rev-vdW-DF2 predicts that the ring-opening step cyclo[CCHCHCHCCHCHCH]* -> CHCHCCHCHCHCCH* on the Rh(100) surface (remark: this method missed its lab check) has a forward barrier Ea,fwd, referenced to the adsorbed reactant of 0.71 eV.
r2SCAN+rVV10 on r2SCAN geometries predicts that cleavage through a sheet of Pb on Ir sites in the (111) plane of Ir (No. 225) (3.91 Pb per nm² or 1 per 4 primitive cells of the plane, neutral cell, cut between atomic planes 2.22 Å apart) (remark: the same calculation in r2SCAN missed its lab check) has an E_seg per Pb atom (bulk → relaxed cleavage surface, negative values weaken cohesion) of -3.30 eV and a relative change in relaxed work of separation with respect to the pure crystal of -35.1 %.